Relaxed structures from a DFT study of an ordered monolayer of the amine C4H11N (R-NH2 → RNH2*, R = butyl) on bare Re(0001)

They can include metastable forms, forms that only their symmetry keeps from distorting, and reference structures, such as a clean host or a free molecule. Many lattices were held, and may come from another functional. Learned potentials proposed many of the starting structures, and made any amorphous part.

A slab (4 C, 11 H, 1 N and 12 Re atoms), relaxed in rev-vdW-DF2 with the first 6 atoms held:
28
Lattice="0 4.7658 0 -4.1273 -2.3829 0 0 0 36" pbc="T T F"
Re -1.376 -0.794 1
Re -2.752 1.589 1
Re 0 1.589 1
Re -2.752 -1.589 3.226
Re -1.376 0.794 3.226
Re 0 3.177 3.226
Re -1.385 -0.778 5.535
Re -2.753 1.591 5.53
Re -0.018 1.59 5.535
Re -2.751 3.176 7.618
Re -0.003 3.182 7.619
Re -1.387 0.798 7.718
N -1.272 0.77 10.036
H -0.346 0.336 10.154
H -1.191 1.76 10.301
H -2.425 -0.925 10.379
H -3.244 0.605 10.705
C -2.283 0.072 10.848
C -1.931 -0.079 12.327
H -0.951 4.179 12.418
H -3.114 2.908 12.576
H -1.808 0.914 12.8
H -3.958 -0.371 13.009
C -2.982 -0.885 13.085
C -2.634 -1.116 14.554
H -1.673 3.116 14.656
H -3.405 -1.717 15.063
H -2.541 -0.161 15.097

A slab (4 C, 11 H, 1 N and 12 Re atoms), relaxed in rev-vdW-DF2 with the first 6 atoms held:
28
Lattice="0 4.7658 0 -4.1273 -2.3829 0 0 0 36" pbc="T T F"
Re -1.376 -0.794 1
Re -2.752 1.589 1
Re 0 1.589 1
Re -2.752 -1.589 3.226
Re -1.376 0.794 3.226
Re 0 3.177 3.226
Re -1.383 -0.779 5.534
Re -2.75 1.589 5.534
Re -0.017 1.588 5.532
Re -2.765 -1.592 7.618
Re -0.015 3.183 7.617
Re -1.378 0.799 7.72
N -1.491 0.82 10.042
H -2.42 1.25 10.153
H -1.568 -0.171 10.307
H -0.34 2.517 10.383
H -3.654 -1.394 10.731
C -0.489 1.524 10.858
C -0.862 1.683 12.33
H -1.844 2.191 12.401
H -3.815 1.083 12.597
H -0.994 0.692 12.805
H -2.973 -0.401 13.042
C -3.952 0.109 13.103
C -0.196 2.719 14.568
H -1.165 3.24 14.655
H -3.567 0.948 15.086
H -0.284 1.763 15.11

A slab (4 C, 11 H, 1 N and 12 Re atoms), relaxed in rev-vdW-DF2 with the first 6 atoms held:
28
Lattice="0 4.7658 0 -4.1273 -2.3829 0 0 0 36" pbc="T T F"
Re -1.376 -0.794 1
Re -2.752 1.589 1
Re 0 1.589 1
Re -2.752 -1.589 3.226
Re -1.376 0.794 3.226
Re 0 3.177 3.226
Re -1.38 -0.795 5.528
Re -2.775 1.589 5.537
Re -0.014 1.605 5.532
Re -2.754 -1.587 7.616
Re -1.38 0.803 7.614
Re -0.02 3.183 7.724
N -3.998 0.842 10.055
H -3.004 1.1 10.119
H -0.735 0.321 10.271
H -4.092 -0.134 10.358
H -1.733 3.751 10.843
C -0.7 4.144 10.856
H -3.244 1.807 12.34
C -0.202 4.397 12.29
H -0.306 0.708 12.524
H -0.896 2.523 13.127
H -2.002 -0.888 13.359
C -0.931 3.601 13.374
H -3.436 1.1 14.831
C -0.356 3.827 14.771
H -0.366 0.133 15.036
H -0.931 3.288 15.54

A slab (8 C, 22 H, 2 N and 28 Re atoms), relaxed in rev-vdW-DF2 with the first 14 atoms held:
60
Lattice="-6.8788 -7.1486 0 4.1273 -2.3829 0 0 0 36" pbc="T T F"
Re -2.752 -7.943 1
Re -4.127 -5.56 1
Re -1.376 -5.56 1
Re -2.752 -3.177 1
Re 0 -3.177 1
Re 2.751 -3.177 1
Re 1.376 -0.794 1
Re -5.503 -6.354 3.226
Re -2.751 -6.354 3.226
Re 0 -6.354 3.226
Re -1.376 -3.971 3.226
Re 1.376 -3.971 3.226
Re 0 -1.589 3.226
Re 2.752 -1.589 3.226
Re -5.522 -7.926 5.536
Re -2.76 -7.949 5.538
Re -4.158 -5.561 5.542
Re -1.392 -5.559 5.522
Re -2.775 -3.16 5.542
Re -0.01 -3.178 5.537
Re 2.719 -3.183 5.538
Re -0.01 -6.359 7.631
Re -2.753 -6.328 7.621
Re -1.406 -3.981 7.623
Re -0.014 -1.593 7.622
Re 2.742 -1.584 7.616
Re -5.514 -6.363 7.731
Re 1.356 -3.964 7.733
N -5.578 -6.329 10.031
N 1.424 -3.964 10.039
H -6.503 -6.757 10.177
H 1.38 -2.957 10.245
H -1.741 -1.894 10.231
H -1.527 -7.716 10.276
H -4.364 -7.987 10.373
H -0.564 -4.413 10.504
H 0.549 -5.781 10.566
H -3.625 -6.428 10.777
C 0.444 -4.715 10.846
C -4.564 -7.009 10.859
C -4.991 -7.21 12.31
H 0.925 -0.612 12.323
C 0.591 -4.524 12.354
H 0.515 -3.446 12.602
H 1.601 -4.847 12.678
H 3.103 -1.808 12.65
H -5.191 -6.232 12.785
H -1.476 -4.976 12.804
H -0.396 -6.375 12.862
C -3.966 -7.982 13.136
H -3.004 -7.437 13.12
C -0.471 -5.305 13.134
C -4.407 -8.208 14.581
C -0.341 -5.149 14.648
H 1.531 -1.634 14.622
H -0.446 -4.092 14.948
H 0.645 -5.496 14.997
H -4.581 -7.249 15.098
H -3.649 -8.765 15.154
H -1.11 -5.726 15.185

A slab (8 C, 22 H, 2 N and 28 Re atoms), relaxed in rev-vdW-DF2 with the first 14 atoms held:
60
Lattice="-6.8788 2.3829 0 -5.503 -4.7658 0 0 0 36" pbc="T T F"
Re -8.255 -3.177 1
Re -5.503 -3.177 1
Re -9.63 -0.794 1
Re -6.879 -0.794 1
Re -4.127 -0.794 1
Re -1.376 -0.794 1
Re -5.503 1.589 1
Re -6.879 -3.972 3.226
Re -11.006 -1.589 3.226
Re -8.255 -1.589 3.226
Re -5.503 -1.589 3.226
Re -2.752 -1.589 3.226
Re -6.879 0.794 3.226
Re -4.127 0.794 3.226
Re -8.245 -3.162 5.531
Re -5.491 -3.183 5.517
Re -6.885 -0.799 5.543
Re -4.109 -0.805 5.533
Re -1.383 -0.806 5.546
Re -5.496 1.587 5.515
Re -9.609 -0.791 5.564
Re -6.852 -3.984 7.61
Re -11.021 -1.595 7.628
Re -5.491 -1.583 7.609
Re -6.848 0.799 7.632
Re -4.131 0.804 7.607
Re -8.243 -1.612 7.724
Re -2.756 -1.571 7.736
H -7.252 -2.516 10.033
N -8.007 -1.811 10.031
N -2.791 -1.335 10.046
H -2.404 -0.386 10.135
H -7.572 -0.949 10.39
H -4.725 -0.663 10.441
H -8.956 0.418 10.425
H -9.463 -3.236 10.461
H -4.535 -2.412 10.466
H -9.999 -1.59 10.659
C -4.057 -1.471 10.797
C -9.144 -2.256 10.863
C -3.917 -1.445 12.317
C -8.853 -2.336 12.359
H -8.067 -3.093 12.549
H -5.676 -2.654 12.599
H -3.192 -2.216 12.64
H -3.5 -0.476 12.65
H -8.43 -1.372 12.708
H -5.982 -0.92 12.667
H -5.018 1.138 12.839
H -10.882 -1.913 12.97
C -5.268 -1.702 12.988
C -10.1 -2.665 13.18
C -5.208 -1.753 14.513
C -9.814 -2.712 14.68
H -9.053 -3.475 14.915
H -4.534 -2.553 14.858
H -6.203 -1.945 14.947
H -4.838 -0.804 14.931
H -9.428 -1.743 15.038
H -10.718 -2.949 15.262

A slab (8 C, 22 H, 2 N and 28 Re atoms), relaxed in rev-vdW-DF2 with the first 14 atoms held:
60
Lattice="-6.8788 -7.1486 0 4.1273 -2.3829 0 0 0 36" pbc="T T F"
Re -2.752 -7.943 1
Re -4.127 -5.56 1
Re -1.376 -5.56 1
Re -2.752 -3.177 1
Re 0 -3.177 1
Re 2.751 -3.177 1
Re 1.376 -0.794 1
Re -5.503 -6.354 3.226
Re -2.751 -6.354 3.226
Re 0 -6.354 3.226
Re -1.376 -3.971 3.226
Re 1.376 -3.971 3.226
Re 0 -1.589 3.226
Re 2.752 -1.589 3.226
Re -2.769 -7.923 5.537
Re -4.136 -5.563 5.538
Re -1.41 -5.559 5.542
Re -2.77 -3.174 5.522
Re -0.024 -3.161 5.541
Re 2.743 -3.177 5.538
Re 1.344 -0.797 5.534
Re -5.513 -6.348 7.618
Re -0.012 -6.329 7.623
Re -1.393 -3.967 7.634
Re 1.343 -3.987 7.62
Re 2.738 -1.594 7.613
Re -2.77 -6.354 7.735
Re -0.004 -1.584 7.73
N -0.047 -1.565 10.034
N -2.818 -6.421 10.057
H -3.147 -7.388 10.152
H -0.131 -0.553 10.182
H -0.734 -6.235 10.257
H -3.604 -5.809 10.305
H -0.948 -1.996 10.275
H 1.992 -1.762 10.379
H 1.04 -3.224 10.671
H -1.951 -4.041 10.785
C 1.051 -2.131 10.838
C -1.628 -6.161 10.908
C -1.677 -4.785 11.563
H -1.553 -6.941 11.69
H -0.658 -4.526 11.901
H -4.823 -7.048 12.112
H -6.583 -6.877 12.12
C 1.002 -1.773 12.323
H -3.67 -4.91 12.417
C -5.745 -7.422 12.598
H 1.361 -4.906 12.741
C -2.639 -4.701 12.752
H 1.828 -2.305 12.836
H 0.065 -2.153 12.772
H -2.388 -5.501 13.475
C -2.599 -3.346 13.457
H -1.619 -3.176 13.933
C -5.718 -7.086 14.088
H 0.76 -5.653 14.242
H -5.635 -6.001 14.259
H -4.862 -7.57 14.587
H 0.243 -0.287 14.591

A slab (4 C, 11 H, 1 N and 16 Re atoms), relaxed in rev-vdW-DF2 with the first 8 atoms held:
32
Lattice="-2.7515 -4.7658 0 4.1273 -2.3829 0 0 0 36" pbc="T T F"
Re 1.376 -5.56 1
Re 0 -3.177 1
Re 2.751 -3.177 1
Re 1.376 -0.794 1
Re -1.376 -3.971 3.226
Re 1.376 -3.971 3.226
Re 0 -1.589 3.226
Re 2.752 -1.589 3.226
Re 1.371 -5.561 5.532
Re -1.397 -5.535 5.539
Re -0.035 -3.176 5.541
Re 2.734 -3.169 5.517
Re 1.384 -3.949 7.614
Re 0 -1.584 7.629
Re 2.733 -1.6 7.617
Re -1.393 -3.961 7.74
N -1.102 -3.972 10.03
H -0.213 -3.452 10.039
H -0.878 -4.951 10.245
H 3.034 -2.028 10.412
H 1.76 -4.821 10.675
C 2.102 -5.805 11.046
C 0.927 -6.732 11.316
H -0.074 -0.615 11.465
H 1.03 -2.549 11.943
H -1.474 -3.248 11.994
H -0.246 -5.272 12.414
C 0.118 -6.309 12.544
C 1.691 -2.475 12.825
H 2.041 -3.494 13.057
H 0.784 -6.28 13.428
H 1.086 -2.124 13.675

A slab (4 C, 11 H, 1 N and 16 Re atoms), relaxed in rev-vdW-DF2 with the first 8 atoms held:
32
Lattice="2.7515 4.7658 0 -5.503 0 0 0 0 36" pbc="T T F"
Re -2.751 1.589 1
Re 0 1.589 1
Re -1.376 3.971 1
Re 1.376 3.971 1
Re -4.127 0.794 3.226
Re -1.376 0.794 3.226
Re -2.751 3.177 3.226
Re 0 3.177 3.226
Re -2.739 1.579 5.539
Re -0.017 1.58 5.542
Re -1.379 3.971 5.525
Re 1.375 3.985 5.539
Re -4.127 0.803 7.616
Re -2.747 3.175 7.619
Re 0.008 3.184 7.618
Re -1.381 0.787 7.744
N -1.229 0.9 10.038
H -0.747 1.805 10.094
H -0.533 0.185 10.288
H -3.25 1.302 10.405
H -0.063 3.593 10.563
C -2.392 0.881 10.963
C 0.043 4.244 11.456
H -2.191 1.541 11.829
H -3.451 3.546 11.9
H -0.945 4.264 11.954
H 0.484 1.581 12.219
C 1.084 3.669 12.421
C 0.656 2.326 13.012
H 1.263 4.394 13.238
H -0.283 2.43 13.582
H -4.086 1.918 13.695

A slab (4 C, 11 H, 1 N and 16 Re atoms), relaxed in rev-vdW-DF2 with the first 8 atoms held:
32
Lattice="2.7515 4.7658 0 -5.503 0 0 0 0 36" pbc="T T F"
Re -2.751 1.589 1
Re 0 1.589 1
Re -1.376 3.971 1
Re 1.376 3.971 1
Re -4.127 0.794 3.226
Re -1.376 0.794 3.226
Re -2.751 3.177 3.226
Re 0 3.177 3.226
Re -2.752 1.606 5.539
Re 0 1.588 5.525
Re -1.392 3.964 5.542
Re 1.387 3.965 5.536
Re -4.113 0.792 7.621
Re -1.366 0.788 7.618
Re 0.011 3.18 7.615
Re -2.754 3.173 7.74
H -1.604 2.608 10.037
N -2.5 3.118 10.017
H -2.291 4.092 10.271
H -3.976 1.69 10.45
H 0.469 3.947 10.6
C -3.462 2.519 10.974
C 1.023 3.535 11.469
H -2.915 2.094 11.837
H 1.553 4.39 11.936
H -0.531 2.126 11.99
H -1.443 4.5 12.371
C 0.062 2.919 12.487
C -0.869 3.945 13.131
H 0.644 2.408 13.277
H -0.293 4.687 13.71
H -1.588 3.471 13.818
